First-principles data

Ba3ZrTiRuO9 (space group Amm2); r²SCAN; density 6.543 g/cm³; mean distance to the nearest neighbour 2.164 Å; lattice constant a 4.086 Å; lattice constant b 5.743 Å; lattice constant c 17.22 Å; mean distance from the Ba site to its first shell of neighbours 2.875 Å